{"formula": "La2Zr3O9", "sg": "C2/m", "xc": "r2SCAN+rVV10", "volume per atom [Å3/atom]": 14.7}
{"formula": "Ba15CuSn8Te24", "sg": "P1", "xc": "HSEsol", "volume per atom [Å3/atom]": 39.5}